{"compound": "tetragonal Pt₄IrMg₅", "space_group": "P4/mmm, no. 123", "system": "neutral Mg on the Pt site (MgPt) (next to 8 Mg and 6 Pt), cell size N_atoms = 40", "method": "HSE03", "N(E) within ~0.4 eV of E_F [states/eV per atom]": 0.282}
{"compound": "monoclinic CuSr₂Ge₂(001) slab", "space_group": "C2/m, no. 12", "system": "slab thickness = 9.9 Å", "method": "vdW-DF3-opt2", "electron work function [eV]": 3.1}
{"compound": "ZrNbNO3", "space_group": "P21", "method": "GGA-PBEsol", "remark": "without LO-TO splitting", "highest-frequency Γ mode without LO–TO splitting [cm⁻¹]": 769}
{"compound": "AlZn₂CaSi", "system": "thin (100)-oriented layer, ~12 Å slab cut parallel to {100} of the tetragonal parent structure, with Ba occupying the outermost Ca sites", "method": "r²SCAN", "calculated bandgap [eV]": 0.0}
{"compound": "monoclinic AuFeSb₄(010) slab", "space_group": "P2₁/c, no. 14", "system": "slab thickness = 12.8 Å", "method": "HSE", "magnetic moment [Bohr magnetons per atom]": 0.3}
{"compound": "cubic RuW₃", "space_group": "Pm3̄n, no. 223", "system": "W-site Nb (NbW), 1 out of 24", "method": "HSE03", "N(E) within ~0.4 eV of E_F [states/eV per atom]": 0.807}
{"compound": "trigonal ordered Rb₀.₅K₀.₅CdP", "space_group": "P3̄m1, no. 164", "method": "PET-OMat-S (machine-learned potential)", "atomic volume [Å³/atom]": 30}
{"compound": "LaPtPdIn", "space_group": "P-6m2", "system": "(11-20) surface, 6.9 Å film", "method": "r²SCAN", "mean nearest-neighbour distance [Å]": 2.787, "z_max − z_min of the slab's atomic positions [Å]": 4.917, "minimum distance between any two atoms [Å]": 2.670}
{"compound": "rhombohedral HoLiSe₂(112̄0) slab", "space_group": "R3̄m, no. 166", "system": "slab thickness = 4.0 Å", "method": "HSE", "CBM depth below vacuum [eV]": 2.5}
{"compound": "hexagonal ordered Nb₂CSi₀.₅Sn₀.₅", "space_group": "P6̄m2, no. 187", "method": "r²SCAN", "a-axis lattice constant [Å]": 3.246, "c lattice constant [Å]": 13.06}
{"compound": "CoPd4Al5", "space_group": "P4/mmm", "system": "(110) surface, 6.3 Å film", "method": "MACE-MPA-0 (machine-learned potential)", "surface formation energy [J/m²]": 1.3}
{"compound": "GaTi₂Ge₃", "system": "thin (010)-oriented layer, ~11 Å thick, indexed on the ordered crystal's axes", "method": "SCAN+rVV10", "N(E) within ~0.2 eV of E_F [states/eV per atom]": 0.636}
{"compound": "B1 CdO", "system": "O-site N (NO), 1 out of 16", "method": "MS-PBEl", "N(E) within ~0.4 eV of E_F [states/eV per atom]": 0.292}
{"compound": "trigonal Zn₂Au₂Ba₃P₄", "space_group": "P3̄m1, no. 164", "method": "DFT-LDA", "N(E) within ~0.4 eV of E_F [states/eV per atom]": 0.192}
{"compound": "tetragonal AlCu₂Nb", "space_group": "P4/mmm, no. 123", "method": "r²SCAN", "N(E) within ~0.4 eV of E_F [states/eV per atom]": 0.516}
{"compound": "tetragonal AuNi₈", "space_group": "I4/mmm, no. 139", "system": "neutral Au on the Ni site (AuNi) (next to 2 Au and 10 Ni), cell size N_atoms = 27", "method": "GGA-PBEsol", "average nearest-neighbor outward relaxation at the defect site [Å]": 0.048, "max. displacement of host atoms [Å]": 0.074}
{"compound": "monoclinic CoRu₂Sc₃", "space_group": "C2/m, no. 12", "system": "Ru-site Mo (MoRu), 1 out of 8", "method": "HSE", "substitutional energy [eV]": 2.6}
{"compound": "rhombohedral Al₂B₃P₄As", "space_group": "R3m, no. 160", "method": "DFT-LDA", "calculated min. direct gap [eV]": 1.369}
{"compound": "monoclinic ordered ZnGeAs₀.₅Sb₁.₅", "space_group": "C2, no. 5", "method": "GGA-PBEsol", "formation energy [eV per atom]": 0.0}
{"compound": "rhombohedral ZnNiBe₆", "space_group": "R3̄m, no. 166", "method": "r²SCAN+rVV10", "calculated bandgap [eV]": 0.0}
{"compound": "tetragonal InBa₂O₄", "space_group": "I4/mmm, no. 139", "method": "DFT-LDA", "stiffness matrix element C33 [GPa]": 185.8, "stiffness matrix element C44 [GPa]": 39.46, "Poisson's ratio from the Hill-averaged bulk and shear moduli": 0.298, "longitudinal acoustic velocity (polycrystalline average) [km s⁻¹]": 4.989, "isotropic aggregate V_S [km s⁻¹]": 2.674, "Debye temperature Θ_D from the average sound velocity [K]": 350.2}
{"compound": "orthorhombic Cu₅Au", "space_group": "Cmmm, no. 65", "method": "DFT-LDA", "remark": "doubtful: it includes the strain energy of another functional's geometry", "formation energy [eV per atom]": 0.0}
{"compound": "Pt8Ge", "space_group": "I4/mmm", "system": "(100) surface, 4.1 Å film", "method": "GGA-PBEsol", "electron work function [eV]": 5.3}
{"compound": "orthorhombic SnZnCu₂O₄", "space_group": "Pmm2, no. 25", "system": "Cu-site Mg (MgCu) (site 1 of 2), 1 out of 8", "method": "r²SCAN+D3(BJ)", "near-E_F spin polarization [%]": 6.64, "net spin magnetic moment per cell [Bohr magnetons]": 2.781, "maximum site-projected spin moment [Bohr magnetons]": 0.629}
{"compound": "Sc2Pd4ZnIn", "space_group": "R-3m", "system": "Mg substituting for Sc, 1 in 8", "method": "r²SCAN", "N(E) within ~0.4 eV of E_F [states/eV per atom]": 0.492}
{"compound": "rhombohedral RhCsSe₂", "space_group": "R3m, no. 160", "method": "GGA-PBEsol", "formation energy [eV per atom]": -0.7}
{"compound": "monoclinic CdFe₂Mn₂Ta", "space_group": "C2, no. 5", "method": "HSE", "N(E) within ~0.4 eV of E_F [states/eV per atom]": 0.455, "near-E_F spin polarization [%]": -19.15, "maximum site-projected spin moment [Bohr magnetons]": 3.322}
{"compound": "SrHgAs2O7", "space_group": "P-1", "system": "S substituting for O (site 3 of 7), 7.14% S", "method": "vdW-DF-C09", "calculated largest energy gap near the Fermi level [eV]": 1.396, "calculated gap between the highest occupied and lowest unoccupied levels [eV]": 1.396}
{"compound": "tetragonal Al₂In₆Ba", "space_group": "P4/mmm, no. 123", "method": "MACE-MPA-0 (machine-learned potential)", "remark": "doubtful: it relaxed to a cell whose proportions differ from the given one's by over 8%", "bulk modulus B [GPa]": 35}
{"compound": "Ga2Al2NP3", "space_group": "R3m", "method": "HSE", "atomic volume [Å³/atom]": 18}
{"compound": "Pd₂BaSb₂", "system": "thin (100)-oriented layer, around 7 angstroms thick, outermost palladium swapped out for platinum", "method": "HSEsol", "calculated bandgap [eV]": 0.0}
{"compound": "C40 TaGe2", "space_group": "P6422", "system": "(0001) surface, 6.7 Å film", "method": "r²SCAN", "electron work function [eV]": 4.4}